Simulation summary

AgInSnO₄ (I-4) by DFT (PBEsol) (remark: without LO-TO splitting) → highest zone-center phonon frequency 685 cm-1
RbBeP (P-6m2) by HSE06 hybrid DFT → mean electron effective mass 0.32 m_e
Al2O3 (P63/mmc) by r2SCAN meta-GGA → lattice constant a 3.007 Å, lattice constant c 11.52 Å, density 3.756 g/cm³, mean distance to the nearest neighbour 1.864 Å, shortest distance from Al to its first shell of neighbours 1.736 Å, longest distance from Al to its first shell of neighbours 1.974 Å; vs experimental value: a = 5.63 Å (χ), density 3.35 g/cm³ (χ)
PdCuIn₄ (I422) by r2SCAN meta-GGA → volume 19.9 Å³/atom
MnFe₂Pt₃ (P4/mmm) by HSE06 hybrid DFT (remark: not the ground state) → formation energy -0.54 eV/atom
Cs₂PbBrI₃ (Immm) by HSE06 hybrid DFT → computed band gap 2.47 eV
MgZrCuAg (F-43m) by r2SCAN meta-GGA → volume 17.5 Å³/atom
PtSn2S5Se (P3m1) by rVV10 (remark: without LO-TO splitting) → highest zone-center phonon frequency 328 cm-1